CsBa<sub>20</sub>O<sub>20</sub> (space group P1) by r2SCAN+rVV10 (remark: the magnetic order is undecided) -> magnetic moment 0.02 μ_B/atom
NaCrTiO4 (space group Pnma) by DFT-r2SCAN -> magnetic moment 0.00 μ_B/atom
orthorhombic scandium tungstate by DFT-HSE06 -> magnetic moment 0.00 μ_B/atom
AgBO<sub>2</sub> (silver metaborate) (space group Cc) by DFT-HSE06 -> magnetic moment 0.00 μ_B/atom
LuZrN<sub>2</sub> (space group R-3m) by DFT-r2SCAN -> magnetic moment 0.00 μ_B/atom
B<sub>4</sub>C (boron carbide) (space group Cm) by DFT-r2SCAN -> magnetic moment 0.00 μ_B/atom
Nb<sub>4</sub>Rh<sub>17</sub>Te<sub>4</sub> (space group Amm2) by DFT-r2SCAN -> magnetic moment 0.00 μ_B/atom
Th7N8 (space group Fm-3m) by DFT-r2SCAN -> magnetic moment 0.00 μ_B/atom
TaCu<sub>3</sub>Po<sub>3</sub>Se (space group Cm) by DFT-r2SCAN -> magnetic moment 0.00 μ_B/atom
Sc<sub>5</sub>In<sub>7</sub>Sn<sub>8</sub> (space group I4/m) by DFT-r2SCAN -> magnetic moment 0.00 μ_B/atom
Sc3Ti5N8 (space group R-3m) by DFT-r2SCAN -> magnetic moment 0.00 μ_B/atom
Li2CuAs (space group F-43m) by r2SCAN+rVV10 -> magnetic moment 0.00 μ_B/atom
CsSr2GdSn12O16 (space group P3) by DFT-r2SCAN (remark: the magnetic order is undecided) -> magnetic moment 0.22 μ_B/atom
Pr<sub>2</sub>CuGe<sub>6</sub>H<sub>3</sub> (space group C2/m) by DFT-r2SCAN (remark: 4f moments left out) -> magnetic moment 0.03 μ_B/atom
AgS3 (space group C2) by r2SCAN+rVV10 -> magnetic moment 0.00 μ_B/atom
YPt (space group P6<sub>3</sub>/mmc) by BEEF-vdW -> magnetic moment 0.00 μ_B/atom